{"formula": "tetragonal La2ZnN2", "sg": "I4/mmm, No. 139", "case": "C_{N}, 1 in 10", "xc": "DFT-PBEsol", "remark": "doubtful: the cells may differ in a second way, such as a distortion that only some of them made, so their differences needn't come from the stated change", "density of states within about 0.4 eV of the Fermi energy [states/eV per atom]": 0.372}
{"formula": "In6Se3S5", "sg": "Cm", "xc": "DFT-r2SCAN", "computed band gap [eV]": 0.0}